First-principles data

- MnMo5 (Cmmm): HSE06 (remark: not the ground state) compression modulus 230 GPa
- tetragonal NbNi4 (I4/m): r2SCAN compression modulus 226 GPa
- tetragonal BaPtN (P4_2/mmc): SevenNet-l3i5 (machine-learned potential) compression modulus 90 GPa
- rhombohedral ZrTeHI (R3m): rev-vdW-DF2 compression modulus 36 GPa
- HfScIr2 (P42/mmc): MACE-MPA-0 (machine-learned potential) (remark: doubtful: the cell is unstable against strain in DFT) compression modulus 166 GPa
- Ta2Mn (I4/mmm): PET-OMat-S (machine-learned potential) compression modulus 216 GPa
- rhombohedral Zr2V3Cr (R-3m): PET-OMat-S (machine-learned potential) compression modulus 130 GPa
- rhombohedral Zn2Sc3AlO8 (R-3m): SevenNet-l3i5+D3(BJ) (machine-learned potential) compression modulus 158 GPa
- layered perovskite Rb2MnF4: PBEsol compression modulus 44 GPa
- triclinic Y3CuO6 (P-1): PBEsol compression modulus 149 GPa
- monoclinic LiSbO2 (P2_1/m): rev-vdW-DF2 compression modulus 24 GPa
- trigonal BaSrSe2O8 (P-3m1), in the BaSrS2O8 lattice: SevenNet-0 (machine-learned potential) compression modulus 70 GPa